{"formula": "B2 RuSc", "sg": "Pm-3m, cubic", "case": "(1 1 0) face, film 18.2 angstroms in thickness", "xc": "DFT (PBEsol)", "remark": "doubtful: it includes the strain energy of another functional's geometry", "surface energy per unit area [J m-2]": 2.21}
{"formula": "NiS", "sg": "P4_2/mmc, tetragonal", "case": "neutral missing sulfur atom, supercell of 32 atoms", "xc": "DFT (PBEsol)", "calculated occupied-unoccupied gap [eV]": 0.020}
{"formula": "Ta3Ge2Si4", "sg": "C222, orthorhombic", "xc": "PET-OMat-S (machine-learned potential)", "frequency of the lowest Γ-point optical mode (negative values denote imaginary frequencies) [cm^-1]": 97.55}
{"formula": "ZrO2", "sg": "Pca21", "expt.": "ZrO2 (phase not stated): formation enthalpy -1100.6 kJ/mol (298 K)", "xc": "r²SCAN+D3(BJ)-ATM", "heat of formation [eV per atom]": -3.76}